crystal & space group & case & measured & method & remark & work function [eV] \\
\hline
(001)-oriented AlCu surface & Pmmn & film 5.2 angstroms in thickness & - & r2SCAN meta-GGA & - & 3.82 \\
(100)-oriented Pd$_{3}$Pt$_{2}$ surface & C2/m & film 4.0 angstroms in thickness & - & WC & - & 5.18 \\
SnSe2 & - & neutral Sn vacancy in a sheet, 36-atom cell & - & PBE+D3(BJ) & - & 6.01 \\
(010)-oriented CN$_{2}$Nb$_{2}$Ta surface & Imm2 & film 8.8 angstroms in thickness & - & r2SCAN meta-GGA & - & 3.03 \\
(010)-oriented InN$_{2}$Sc surface & C2/m & film 4.8 angstroms in thickness & - & r2SCAN meta-GGA & - & 4.13 \\
(100)-oriented vanadium(IV) sulfide surface & P4$_{2}$/mnm & film 17.0 angstroms in thickness & - & GGA-PBE & - & 5.73 \\
Pt2SSe2Te & Cm & (010) surface, 5.7 Å film & - & GGA-PBEsol & - & 5.27 \\
In & I4/mmm & (100) surface, 7.7 Å film & In (tetragonal, In type, I4/mmm): work function 4.08 eV & DFT-LDA & doubtful & 4.04 \\